{"compound": "ZrAl3-type Pd3Tl", "method": "DFT-r2SCAN", "E_form [eV atom⁻¹]": -0.2}
{"compound": "Li3CoAl2", "space_group": "P-3m1", "method": "DFT-PBE", "magnetic moment [μ_B/atom]": 0.0}
{"compound": "Nb6SnSb", "space_group": "Pm-3", "method": "DFT-r2SCAN", "bulk elastic modulus [GPa]": 176}
{"compound": "YbCuSb", "space_group": "P63/mmc", "method": "BEEF-vdW", "E_form [eV atom⁻¹]": -0.6}
{"compound": "BiIrTe", "space_group": "R3", "method": "DFT-r2SCAN", "electron effective mass for density of states calculations [m0]": 2.17, "electron effective mass along the lightest direction (r2SCAN) [m0]": 0.65, "me* (r2SCAN, heaviest direction) [m0]": 0.89, "energy of the next band above the CBM at the same k-point, relative to the CBM [eV]": 0.22, "valence-band DOS effective mass [m0]": 1.69, "hole effective mass in the lightest direction [m0]": 0.31}
{"compound": "tetragonal LaOCl", "method": "DFT-HSE06", "computed direct gap Eg^dir [eV]": 5.68}
{"compound": "ZrCd", "space_group": "P4/nmm", "method": "PBEsol with the coupling to phonons", "electronic specific heat coefficient γ [mJ/(mol K²)]": 5.11}
{"compound": "BeO", "space_group": "F-43m", "method": "DFT-PBEsol", "αK_T (PBEsol, 300 K) [MPa/K]": 3.01, "magnitude of the average linear CTE at 300 K from PBEsol [10⁻⁶/K]": 4.8}
{"compound": "LiPdCu4", "space_group": "Cmmm", "method": "a learned potential, harmonic, on a structure that the potential relaxed and DFT didn't", "lowest zone-center optical phonon frequency (MLIP, imaginary shown as negative) [cm-1]": 132, "highest zone-centre mode wavenumber from an ML force field neglecting LO/TO splitting [cm-1]": 420, "lowest vibrational wavenumber among modes that double the unit cell (machine-learned force field, negative when imaginary) [cm-1]": 79, "largest imaginary phonon frequency from a machine-learning potential (given as negative, 0 if none) [cm-1]": 0, "upper limit of the phonon spectrum predicted by an ML potential [cm-1]": 431, "⟨ωph⟩ (ML potential) [cm-1]": 197}
{"compound": "elpasolite-type K2NaGaF6", "space_group": "Fm-3m", "method": "DFT-r2SCAN", "crystallographic density Dx [g/cm^3]": 3.41, "energy relative to the most stable decomposition products [meV/atom]": -44, "cohesive energy (E_coh) [eV atom⁻¹]": 4.18}
{"compound": "CaRh6P4", "space_group": "P-6m2", "method": "DFT-PBE", "average volume per atom [Å³ per atom]": 14}
{"compound": "Tl3PbBi", "space_group": "I4mm", "method": "r2SCAN+rVV10", "E_form [eV atom⁻¹]": 0.0}